[RPBE//r²SCAN+rVV10] Si(100)-(2×1) passivated with one H per dimer atom (two per dimer) at an adsorbed HF coverage of 2.5 per nm², removal of one surface atom as SiF3(g), lateral cell area of 1.18 nm² (remark: not checked against measurements; a rebuilt layer, which a real surface needn't reach; an upper bound): removal energy (at the easiest site found, with any ligands taken from the surface) = 1.89 eV